crystal	symmetry	system	theory	remark	result
KMgAs	P4/nmm	(001) surface	the study of adsorption in HSE06+D4 (starting from r2SCAN+rVV10's structures)	at this coverage	ΔE<sub>ads</sub> of H (HSE06-D4) 1.30 eV
KHgSb	P63/mmc	(11-24) surface	the study of adsorption in HSE06+D4 (starting from r2SCAN's structures)	at this coverage	ΔE<sub>ads</sub> of H (HSE06-D4) 0.71 eV
DyAl<sub>2</sub>Si<sub>2</sub>	P-3m1	(10-11) surface plane	the study of adsorption in HSE06+D4 (starting from r2SCAN's structures)	-	ΔE<sub>ads</sub> of H (HSE06-D4) -0.55 eV; CO adsorption energy (HSE06+D4) -0.78 eV; HSE06+D4 adsorption energy difference ΔE_H* − ΔE_CO* 0.24 eV
Pd8Al2Sb	C2/m	(51-1) surface	the study of adsorption in HSE06+D4 (starting from r2SCAN's structures)	-	ΔE<sub>ads</sub> of H (HSE06-D4) -0.63 eV; ΔE<sub>ads</sub> of S (HSE06-D4) -1.39 eV; E<sub>ads</sub>(H) − E<sub>ads</sub>(S) (HSE06+D4) 0.76 eV
Ba<sub>5</sub>Bi<sub>3</sub>O	Pnma	(0 1 0) surface plane	the study of adsorption in HSE06+D4 (starting from r2SCAN's structures)	-	ΔE<sub>ads</sub> of H (HSE06-D4) -0.502 eV
Ru<sub>2</sub>B<sub>3</sub>	P6<sub>3</sub>/mmc	(10-10) surface plane	the study of adsorption in HSE06+D4 (starting from r2SCAN's structures)	-	ΔE<sub>ads</sub> of H (HSE06-D4) -0.68 eV; CO adsorption energy (HSE06+D4) -2.61 eV; HSE06+D4 adsorption energy difference ΔE_H* − ΔE_CO* 1.93 eV
CaInI<sub>3</sub>	Cmcm	(0 1 0) surface plane	the study of adsorption in HSE06+D4 (starting from r2SCAN+rVV10's structures)	-	ΔE<sub>ads</sub> of H (HSE06-D4) 1.36 eV
LiCrTiO<sub>4</sub>	Imma	(1 1 0) surface plane	the study of adsorption in HSE06+D4 (starting from r2SCAN's structures)	-	ΔE<sub>ads</sub> of H (HSE06-D4) -0.42 eV
LaRu<sub>2</sub>B<sub>2</sub>	Fddd	(1 0 1) surface plane	the study of adsorption in HSE06+D4 (starting from r2SCAN's structures)	-	ΔE<sub>ads</sub> of H (HSE06-D4) -1.033 eV
Hf<sub>4</sub>GaN<sub>2</sub>	Cmcm	(1 3 0) surface plane	the study of adsorption in HSE06+D4 (starting from r2SCAN's structures)	-	ΔE<sub>ads</sub> of H (HSE06-D4) -1.54 eV
Tl<sub>3</sub>BiTe	P4/nmm	(0 0 1) surface plane, slab: large	the study of adsorption in HSE06+D4 (starting from r2SCAN's structures)	-	ΔE<sub>ads</sub> of H (HSE06-D4) 0.27 eV
Rh<sub>4</sub>GeAs<sub>3</sub>	Pm	(0 1 1) surface plane	the study of adsorption in HSE06+D4 (starting from r2SCAN's structures)	on one of two sides that nearly tie	ΔE<sub>ads</sub> of H (HSE06-D4) -0.18 eV; CO adsorption energy (HSE06+D4) -1.47 eV; HSE06+D4 adsorption energy difference ΔE_H* − ΔE_CO* 1.29 eV
CuAu-I ordered InGaAs<sub>2</sub>	-	(1 1 2) surface plane	the study of adsorption in HSE06+D4 (starting from r2SCAN's structures)	-	ΔE<sub>ads</sub> of H (HSE06-D4) 0.56 eV
TiNbIr2	P4/mmm	(102) surface	the study of adsorption in HSE06+D4 (starting from r2SCAN's structures)	-	ΔE<sub>ads</sub> of H (HSE06-D4) -1.05 eV
Cd2Al2O5	R3m	(11-20) surface	the study of adsorption in HSE06+D4 (starting from r2SCAN's structures)	at this coverage	ΔE<sub>ads</sub> of H (HSE06-D4) -0.849 eV
TiPt2Cu	P4/mmm	(111) surface	the study of adsorption in HSE06+D4 (starting from r2SCAN's structures)	-	ΔE<sub>ads</sub> of H (HSE06-D4) -0.67 eV; CO adsorption energy (HSE06+D4) -1.44 eV; HSE06+D4 adsorption energy difference ΔE_H* − ΔE_CO* 0.77 eV